First-principles data

| Formula | Space group | Case | Functional | Result |
|---|---|---|---|---|
| Bi$_{2}$Te$_{3}$O$_{10}$ | C2/c, #15 | -2.25% biaxial (001) strain at constant perpendicular cell length | revTPSS | calculated band gap 2.67 eV |
| CaBi$_{2}$O$_{6}$ | P$\bar{3}$1m, #162 | +1% biaxial (10$\bar{1}$0) strain at constant perpendicular cell length | r2SCAN | hole mass (harmonic mean over directions) 3.686 m_e; energy relative to the unstrained cell 1.400 meV/atom; mean in-plane stress, positive in tension 1.887 GPa |
| CdZnSe$_{2}$ | P3m1, #156 | - | Stillinger-Weber (force field) | lowest optical phonon at the zone centre (negative if imaginary) 73.71 cm⁻¹ |
| lithium arsenate | P$\bar{4}$3n, #218 | -1.5% (001) biaxial strain | PBEsol | calculated smallest direct gap 3.868 eV |